First-principles data

HSE06+D3 run on SbS2 (#12) finished: calculated smallest direct gap = 1.485 eV
HSE03 run on Zr5Ge3 (P63/mcm) finished: electronic density of states near the Fermi level (within about 0.4 eV) = 0.422 states/eV per atom
r2SCAN+SOC run on BiInSe3 (#62) (remark: doubtful: it includes the strain energy of another functional's geometry) finished: ΔH_f = -0.50 eV/atom
HSEsol run on Ca6IrAg5(010) surface (#65), film 7.6 angstroms in thickness (remark: doubtful) finished: work function = 3.16 eV
PBEsol+D3(BJ) run on alpha-quartz SiO2(0001) surface (#154), film 5.5 angstroms in thickness finished: ionization potential (IP) = 8.26 eV [expt.: SiO2 (amorphous): ionisation energy = 9.4 eV]
r2SCAN+D3(BJ) run on SnPtS3Se (#8) (remark: doubtful) finished: average electron effective mass = 0.43 mₑ
DFT (PBEsol) run on Sn3Ge4 (Cm), neutral Ge vacancy (site 2 of 8), 42-atom cell, Sn-rich finished: E_f = 1.16 eV
r2SCAN+rVV10 run on rhombohedral BN, C_N, 1 out of 32 finished: M_tot per cell = 1 Bohr magnetons, highest spin moment of any atom = 0.277 Bohr magnetons
r2SCAN meta-GGA run on Zr2PdZn2 (P4/mbm) (remark: doubtful: the cell is unstable against strain in DFT) finished: C11 = 9.27 GPa, C12 = 282.8 GPa, C13 = 105.2 GPa, C33 = 162.9 GPa, C44 = 81.95 GPa
DFT (PBEsol) run on super-Cmcm InSb, Se_In (site 1 of 2), 1 out of 12 finished: substitution energy = 0.11 eV
rev-vdW-DF2 run on Hf3ZrSe4Te4 (P3m1) finished: electronic density of states near the Fermi level (within about 0.4 eV) = 0.262 states/eV per atom
TASK run on Zr3TiMoC5 (#8), neutral V_C (site 3 of 5), supercell of 30 atoms finished: electronic density of states near the Fermi level (within about 0.4 eV) = 0.240 states/eV per atom
MACE-MPA-0 (machine-learned potential) run on CdHg2Te3 (#25), neutral V_Cd, 24 atoms per supercell, pure elements as reference finished: E_f = 1.51 eV
DFT (PBEsol) run on MnRu5Al4 (#123) finished: ΔH_f = -0.51 eV/atom
HSE06 hybrid DFT run on MgAg2AsS4 (#82), Cd_Ag (site 2 of 2), 1 out of 8 finished: electronic density of states near the Fermi level (within about 0.4 eV) = 0.141 states/eV per atom
HSE06 hybrid DFT run on ilmenite-type MgTiO3, Cu_Ti, 25% Cu-doped (remark: doubtful: the cells may be in different spin or electronic states, so their differences needn't come from the stated change) finished: calculated widest band gap in the vicinity of the Fermi level = 2.352 eV, calculated HOMO-LUMO gap = 0.000 eV, highest spin moment of any atom = 0.738 Bohr magnetons [expt.: undoped MgTiO3 (geikielite, R-3): band gap = 3.7 eV]